DFT results

| Crystal | Case | Functional | Remark | Activation energy for diffusion along [-110] (formation + migration), stoichiometric crystal at 300 °C [eV] | Activation energy for diffusion perpendicular to [-110] (formation + migration), stoichiometric crystal at 300 °C [eV] |
|---|---|---|---|---|---|
| the W adatom on Si/W-terminated C11b WSi2(110) | ideal cut | RPBE | the same calculation in r2SCAN missed its lab check on pure metals' adatoms; its lowest form is W on Si's site plus Si adatom; this ideal face wouldn't be stable in equilibrium; may not be converged with the cell's size | 3.69 | 3.64 |